Formula; Space group; System; Theory; Remark; Result
tetragonal PrAgSb2(100) surface; P4/nmm, #129; 4.3 Å film; MS-PBEl; -; "near-Fermi-level density of states (DOS, window half-width ≈ 0.2 eV) 1.148 states/eV per atom; spin polarization near E_F 63.07 %; maximum site-projected spin moment 2.210 μB"
tetragonal CdSn2Te3; I4/mmm, #139; -; r2SCAN+SOC; -; near-Fermi-level density of states (DOS, window half-width ≈ 0.2 eV) 0.165 states/eV per atom
tetragonal Sc4O5(001) surface; I4/m, #87; 8.6 Å film; DFT (PBEsol); -; near-Fermi-level density of states (DOS, window half-width ≈ 0.2 eV) 0.277 states/eV per atom
monoclinic Hf4ZrC2N3(100) surface; C2/m, #12; 14.0 Å film; DFT (PBEsol); -; near-Fermi-level density of states (DOS, window half-width ≈ 0.2 eV) 0.286 states/eV per atom
orthorhombic SrPtGa3(100) surface; Cmcm, #63; 6.3 Å film; DFT (PBEsol); -; near-Fermi-level density of states (DOS, window half-width ≈ 0.2 eV) 0.465 states/eV per atom
TaRh; -; (001)-oriented film, about 11 Å thick ({0001} on the underlying hexagonal axes), with Ir for the outermost Rh; DFT (r2SCAN); -; near-Fermi-level density of states (DOS, window half-width ≈ 0.2 eV) 0.633 states/eV per atom
ZrCoGa2; Cmcm; (010) surface, 9.4 Å film; DFT (r2SCAN); -; near-Fermi-level density of states (DOS, window half-width ≈ 0.2 eV) 0.740 states/eV per atom
tetragonal RhCo4(110) surface; I4/mmm, #139; 7.2 Å film; hybrid DFT (HSE06); doubtful: the cells may be in different spin or electronic states, so their differences needn't come from the stated change; "near-Fermi-level density of states (DOS, window half-width ≈ 0.2 eV) 0.268 states/eV per atom; spin polarization near E_F -14.20 %; maximum site-projected spin moment 2.323 μB"
monoclinic V3W6Cr2(110) surface; C2/m, #12; 4.2 Å film; hybrid DFT (HSE06); -; near-Fermi-level density of states (DOS, window half-width ≈ 0.2 eV) 0.722 states/eV per atom
monoclinic TaMn2S6; C2/m, #12; -; v2-sregTM; -; "near-Fermi-level density of states (DOS, window half-width ≈ 0.2 eV) 0.394 states/eV per atom; spin polarization near E_F -80.35 %; maximum site-projected spin moment 2.628 μB"
ScAl2Si2; P-3m1; (11-20) surface, 10.3 Å film; SCAN+rVV10; -; near-Fermi-level density of states (DOS, window half-width ≈ 0.2 eV) 0.346 states/eV per atom
tetragonal Sc4CoNi3(110) surface; P4/mmm, #123; 11.0 Å film; DFT (PBEsol); doubtful; near-Fermi-level density of states (DOS, window half-width ≈ 0.2 eV) 0.723 states/eV per atom
tetragonal Sc4HfPd5; P4/mmm, #123; -; DFT (PBEsol); -; near-Fermi-level density of states (DOS, window half-width ≈ 0.2 eV) 0.749 states/eV per atom
orthorhombic In4GaTe5(010) surface; Immm, #71; 6.1 Å film; hybrid DFT (HSE06); doubtful; near-Fermi-level density of states (DOS, window half-width ≈ 0.2 eV) 0.266 states/eV per atom
monoclinic Hf2Co3Si4(001) surface; P2_1/c, #14; 7.2 Å film; hybrid DFT (HSE06); -; near-Fermi-level density of states (DOS, window half-width ≈ 0.2 eV) 0.350 states/eV per atom
ThPb3; -; (111) film, about 11 Å thick; DFT (LDA); -; near-Fermi-level density of states (DOS, window half-width ≈ 0.2 eV) 0.811 states/eV per atom
V2Ru; -; (0001) film, about 13 Å thick ({111} on the underlying cubic axes); DFT (LDA); -; near-Fermi-level density of states (DOS, window half-width ≈ 0.2 eV) 0.955 states/eV per atom
tetragonal WRh4Pt4(001) surface; I4/mmm, #139; 3.9 Å film; DFT (r2SCAN); doubtful; near-Fermi-level density of states (DOS, window half-width ≈ 0.2 eV) 0.922 states/eV per atom
cubic Y2PdGa(110) surface; Fm-3m, #225; 12.4 Å film; optB88-vdW; -; near-Fermi-level density of states (DOS, window half-width ≈ 0.2 eV) 0.777 states/eV per atom
tetragonal VIr3In2; P4/mmm, #123; -; DFT (r2SCAN); -; near-Fermi-level density of states (DOS, window half-width ≈ 0.2 eV) 0.678 states/eV per atom
trigonal LaZn2As2; P-3m1, #164; -; HSEsol; -; near-Fermi-level density of states (DOS, window half-width ≈ 0.2 eV) 0.307 states/eV per atom
IrCo8; I4/mmm; (001) surface, 3.5 Å film; hybrid DFT (HSE06); doubtful: the cells may be in different spin or electronic states, so their differences needn't come from the stated change; "near-Fermi-level density of states (DOS, window half-width ≈ 0.2 eV) 0.178 states/eV per atom; spin polarization near E_F -20.67 %; maximum site-projected spin moment 2.236 μB"
tetragonal Hf2TiGa2(100) surface; P4/mbm, #127; 3.5 Å film; DFT (r2SCAN); -; "near-Fermi-level density of states (DOS, window half-width ≈ 0.2 eV) 0.911 states/eV per atom; spin polarization near E_F 5.31 %; maximum site-projected spin moment 1.611 μB"
NbCu2; P6/mmm; (11-20) surface, 4.2 Å film; DFT (PBEsol); -; near-Fermi-level density of states (DOS, window half-width ≈ 0.2 eV) 1.231 states/eV per atom